Calculated properties

orthorhombic WMo2Si6 (space group C222), ε = -2.4% along [001], all other strain components zero by r2SCAN -> theoretical band gap 0.00 eV